Computed values

formula	case	theory	remark	quadrupole coupling C_Q of ¹⁷O [MHz]	field-gradient asymmetry η
InGaZnO4 (amorphous, quench rate = 3 K/ps)	O atom (bonded to 1 In, 1 Ga and 2 Zn; 3.73 Å from the defect) at an O vacancy holding two H (charge +2; as one H on metal and a hydroxyl; the missing O was bonded to 2 In and 1 Zn; nearest metals In at 2.1 Å, Zn at 2.1 Å, In at 2.2 Å, Ga at 2.9 Å and Zn at 3.4 Å)	DFT-r2SCAN	such values missed their lab check; a learned potential made the glass	3.32	0.77